rhombohedral Sn₂BiNbO₆ (tin bismuth niobium oxide) (R3, no. 146), [112̄0] axis strained uniaxially by +4.5%; r2SCAN+rVV10; hole conductivity effective mass (directional harmonic mean): 0.631 m₀; total energy per atom referenced to zero strain: 12.25 meV/atom; uniaxial tensile stress (negative in compression): 5.101 GPa
cubic TiMnCoGa intermetallic (F4̄3m, no. 216); DFT (LDA); net spin moment: 0.23 μ_B/atom